DFT results

Calculations on the surface reaction Al(N(CH3)2)(ads) + H(ads) → Al(ads) + HN(CH3)2(ads) on RuAl(110) with Al/Ru termination with rev-vdW-DF2 (remark: this method puts whole depositions too far uphill) yield a reaction energy at infinite separation of the adsorbed species of 0.37 eV.

Calculations on the reaction TaBr* → Ta* + Br* on Al-terminated Al3Ta(110) precovered with 2.9 I per nm² (1.4 nm² cell) with r²SCAN+rVV10//rev-vdW-DF2 (remark: this method puts whole depositions too far uphill; an adsorbed state may be short-lived) yield a reaction energy at infinite separation of the adsorbed species of 0.15 eV.

Calculations on the surface reaction CH3C(CH3)NC(CH2)NCH(CH2)CH2_ads → CH3C(CH2)NC(CH2)NCH(CH2)CH2_ads + H_ads on NiSi(010) terminated by both Ni and Si atoms (axis convention b < a < c) with RPBE//rev-vdW-DF2 (remark: not checked against measurements; may include a sideways shift of the top layer, which this method favours) yield a reaction energy at infinite separation of the adsorbed species of -0.97 eV.

Calculations on the reaction CO2* → CO* + O* on Ru/Si-terminated CsCl-type RuSi(110) precovered with 12.3 O per nm² (0.97 nm² cell) with r²SCAN+rVV10//rev-vdW-DF2 (remark: not checked against measurements; the surface itself rearranges; the layer rearranges into a lower form than its reference; the layer rearranges into a higher form than its reference, and a lower one may exist; the layer has a lower arrangement that the search missed; the search may have missed a lower arrangement of the layer; may include a further rebuilding of the surface) yield a reaction energy at infinite separation of the adsorbed species of -0.63 eV.